Simulation summary

The V_N–F complex in hafnium nitride (space group Fm-3m, No. 225) was studied in RPBE on rescaled r2SCAN geometries (remark: not checked against measurements), where its log₁₀ c_v for 50% F trapping at 100 °C (c_v in vacancies per host atom) equals -31.8, its log₁₀ c_v for 50% F trapping at 400 °C (c_v in vacancies per host atom) equals -18.3 and its log₁₀ c_v for 50% F trapping at 800 °C (c_v in vacancies per host atom) equals -12.1.

The V_Al–F complex in titanium aluminide (space group P4/mmm, No. 123) was studied in PBEsol on rescaled r2SCAN geometries (remark: not checked against measurements; run without spin, though r2SCAN would give the crystal moments), where its log₁₀ c_v for 50% F trapping at 100 °C (c_v in vacancies per host atom) equals -27.2, its log₁₀ c_v for 50% F trapping at 400 °C (c_v in vacancies per host atom) equals -15.3 and its log₁₀ c_v for 50% F trapping at 800 °C (c_v in vacancies per host atom) equals -9.8.

The V_N–F complex in titanium nitride (space group Fm-3m, No. 225) was studied in PBEsol on rescaled r2SCAN geometries (remark: not checked against measurements), where its log₁₀ c_v for 50% F trapping at 100 °C (c_v in vacancies per host atom) equals -78.3, its log₁₀ c_v for 50% F trapping at 400 °C (c_v in vacancies per host atom) equals -43.8 and its log₁₀ c_v for 50% F trapping at 800 °C (c_v in vacancies per host atom) equals -27.8.

Within r2SCAN+rVV10 on rescaled r2SCAN geometries, F trapped at a vacancy of Ir in IrAl (space group Pm-3m) (remark: not checked against measurements; the real crystal is probably full of vacancies, unlike this ideal one) is found to have a log₁₀ c_v for 50% F trapping at 100 °C (c_v in vacancies per host atom) of -49.2, a log₁₀ c_v for 50% F trapping at 400 °C (c_v in vacancies per host atom) of -27.7 and a log₁₀ c_v for 50% F trapping at 800 °C (c_v in vacancies per host atom) of -17.8.